DFT results

| Crystal | System | Theory | Remark | CBM depth below vacuum [eV] |
|---|---|---|---|---|
| Sc₂SeTe₂ | 2D slab, bilayer, 0° twist, Te atop Se | PBE+D3(BJ) | doubtful | 4.9 |